formula & symmetry & system & theory & result & lab value \\
\hline
cubic Laves phase Cr$_2$Zr & - & - & optPBE-vdW & mean density of states in a window of roughly ±0.2 eV centred on E$_F$ 0.713 states/eV per atom & - \\
tetragonal CaTe$_2$ & I4/mcm & - & DFT (LDA) & mean density of states in a window of roughly ±0.2 eV centred on E$_F$ 0.203 states/eV per atom & - \\
tetragonal Pd$_4$Ni & I4/mmm & - & r2SCAN-L & mean density of states in a window of roughly ±0.2 eV centred on E$_F$ 1.264 states/eV per atom; spin polarization near the Fermi level -46.09 %; highest spin magnetic moment among all atomic sites 0.950 μB & - \\
trigonal La$_2$C & P$\bar{3}$m1 & - & LDA+SOC & mean density of states in a window of roughly ±0.2 eV centred on E$_F$ 0.772 states/eV per atom; average band velocity magnitude at E$_F$ 3.393 10⁵ m/s & - \\
orthorhombic MoPd$_2$ & Immm & - & HISS & mean density of states in a window of roughly ±0.2 eV centred on E$_F$ 0.485 states/eV per atom; average band velocity magnitude at E$_F$ 6.295 10⁵ m/s & - \\
orthorhombic Co$_4$Pt & Immm & - & DFT (LDA) & mean density of states in a window of roughly ±0.2 eV centred on E$_F$ 1.151 states/eV per atom; spin polarization near the Fermi level -66.54 %; highest spin magnetic moment among all atomic sites 1.673 μB & - \\
rhombohedral CrMo$_4$ & R$\bar{3}$m & - & DFT (LDA) & mean density of states in a window of roughly ±0.2 eV centred on E$_F$ 0.697 states/eV per atom & - \\
CuAuSn & R-3m & - & GAM & mean density of states in a window of roughly ±0.2 eV centred on E$_F$ 0.384 states/eV per atom & - \\
orthorhombic LaZn$_2$AlGe & Imm2 & - & rSCAN & mean density of states in a window of roughly ±0.2 eV centred on E$_F$ 0.319 states/eV per atom & - \\
orthorhombic MnFe & Cmmm & - & DFT (r2SCAN) & mean density of states in a window of roughly ±0.2 eV centred on E$_F$ 0.705 states/eV per atom; spin polarization near the Fermi level -54.51 %; highest spin magnetic moment among all atomic sites 3.700 μB & - \\
tetragonal TaSiP & P4/nmm & - & WC & mean density of states in a window of roughly ±0.2 eV centred on E$_F$ 0.233 states/eV per atom & - \\
orthorhombic Re$_3$Ag & Cmmm & - & DFT (PBEsol) & mean density of states in a window of roughly ±0.2 eV centred on E$_F$ 0.753 states/eV per atom; average band velocity magnitude at E$_F$ 5.507 10⁵ m/s & - \\
rhombohedral Ti$_2$AlC & R3m & - & DFT (LDA) & mean density of states in a window of roughly ±0.2 eV centred on E$_F$ 0.366 states/eV per atom; average band velocity magnitude at E$_F$ 3.927 10⁵ m/s & - \\
trigonal Pt$_2$AgB & P$\bar{3}$m1 & - & DFT (PBEsol) & mean density of states in a window of roughly ±0.2 eV centred on E$_F$ 0.245 states/eV per atom; average band velocity magnitude at E$_F$ 6.925 10⁵ m/s; G$_H$ 35.34 GPa; E$_{VRH}$ 99.33 GPa; elastic constant C$_{11}$ 200.8 GPa; elastic constant C$_{12}$ 142.0 GPa & - \\
tetragonal LaCuAlSi$_2$ & I4mm & using the LaPtAlSi$_2$ cell parameters & DFT (PBEsol) & mean density of states in a window of roughly ±0.2 eV centred on E$_F$ 0.257 states/eV per atom; Drude plasma energy ħω_p averaged over directions 4.981 eV; basal-plane Drude plasma energy ħω_p 5.756 eV; intraband plasma frequency ω$_p$ (E ∥ c) 2.858 eV; orientation-averaged ρλ product 17.86 10⁻¹⁶ Ω m²; ρλ figure of merit for basal-plane transport 13.76 10⁻¹⁶ Ω m² & - \\
orthorhombic TaRhAl & Imma & - & DFT (LDA) & mean density of states in a window of roughly ±0.2 eV centred on E$_F$ 0.997 states/eV per atom & - \\
HfZrO & P3m1 & +3.6% shear strain between [0001] and [1-100] & hybrid DFT (HSE06) & mean density of states in a window of roughly ±0.2 eV centred on E$_F$ 0.213 states/eV per atom; average band velocity magnitude at E$_F$ 7.084 10⁵ m/s & - \\
orthorhombic ZrCoZn & Cmcm & -0.8% strain applied along the [001] axis & DFT (LDA) & mean density of states in a window of roughly ±0.2 eV centred on E$_F$ 0.588 states/eV per atom; strain-induced change in total energy 0.443 meV per atom; σ$_{uniaxial}$ (tensile > 0) -1.258 GPa & - \\
Zr$_2$InN MAX phase & - & (11$\bar{2}$0)-plane biaxial strain: +2%, cell clamped out of plane & DFT (PBEsol) & mean density of states in a window of roughly ±0.2 eV centred on E$_F$ 0.429 states/eV per atom; strain-induced change in total energy 13.81 meV per atom; average in-plane stress (tensile positive) 6.169 GPa & - \\
rhombohedral Sn$_7$Si & R3m & - & optB88-vdW & mean density of states in a window of roughly ±0.2 eV centred on E$_F$ 0.083 states/eV per atom & - \\
tetragonal Ca$_3$MgCu$_2$ & P4/mmm & biaxially strained by -1% in the (100) plane & DFT (PBEsol) & mean density of states in a window of roughly ±0.2 eV centred on E$_F$ 0.820 states/eV per atom; strain-induced change in total energy 0.853 meV per atom; average in-plane stress (tensile positive) -0.609 GPa & - \\
trigonal Ta$_3$Cu$_2$Al$_3$ & P3m1 & - & DFT (LDA) & mean density of states in a window of roughly ±0.2 eV centred on E$_F$ 0.440 states/eV per atom & - \\
tetragonal Ti$_2$NiAu & P4mm & - & DFT (r2SCAN) & mean density of states in a window of roughly ±0.2 eV centred on E$_F$ 0.699 states/eV per atom; average band velocity magnitude at E$_F$ 3.057 10⁵ m/s & - \\
cubic Hf$_3$TiCN$_3$ & Pm$\bar{3}$m & - & OFR2 & mean density of states in a window of roughly ±0.2 eV centred on E$_F$ 0.360 states/eV per atom & - \\
tetragonal Ta$_2$Pd & P4/nmm & +0.75% shear deformation between [001] and [100] & HSEsol+SOC & mean density of states in a window of roughly ±0.2 eV centred on E$_F$ 0.644 states/eV per atom; strain-induced change in total energy 0.303 meV per atom; tangential stress 0.776 GPa & - \\
cubic SnPtGe & F$\bar{4}$3m & - & revTPSS & mean density of states in a window of roughly ±0.2 eV centred on E$_F$ 0.388 states/eV per atom; average band velocity magnitude at E$_F$ 8.030 10⁵ m/s & - \\
WC-type niobium mononitride & P$\bar{6}$m2 & -3% strain applied along the [11$\bar{2}$0] axis & r2SCAN+D3(BJ) & mean density of states in a window of roughly ±0.2 eV centred on E$_F$ 0.078 states/eV per atom; strain-induced change in total energy 17.41 meV per atom; σ$_{uniaxial}$ (tensile > 0) -17.96 GPa & - \\
monoclinic Si$_3$C & C2/m & (001)-plane biaxial strain: +1.5%, cell clamped out of plane & DFT (r2SCAN) & mean density of states in a window of roughly ±0.2 eV centred on E$_F$ 0.178 states/eV per atom & - \\
face-centered cubic gold & - & biaxially strained by -3% in the (111) plane & r2SCAN+rVV10 & mean density of states in a window of roughly ±0.2 eV centred on E$_F$ 0.266 states/eV per atom; average band velocity magnitude at E$_F$ 14.41 10⁵ m/s; Drude plasma energy ħω_p averaged over directions 9.266 eV; basal-plane Drude plasma energy ħω_p 9.366 eV; intraband plasma frequency ω$_p$ (E ∥ c) 9.062 eV; orientation-averaged ρλ product 8.350 10⁻¹⁶ Ω m² & unstrained Au (Fm-3m): plasma energy 8.9 eV (Drude fit with constant interband permittivity), plasma energy 9.03 eV, plasma energy 9 eV (Drude, interband term separate) \\
tetragonal MoCuAl$_4$ & I4/mmm & - & hybrid DFT (HSE06) & mean density of states in a window of roughly ±0.2 eV centred on E$_F$ 0.131 states/eV per atom & - \\
Ta2VMo3 & P4/mmm & on the lattice of Ta2NbMo3 & DFT (LDA) & mean density of states in a window of roughly ±0.2 eV centred on E$_F$ 0.784 states/eV per atom & - \\
AlAuIn2Sb2P2 & P1 & keeping the In2GaAlSb2P2 lattice & r2SCAN+rVV10 & mean density of states in a window of roughly ±0.2 eV centred on E$_F$ 0.556 states/eV per atom & - \\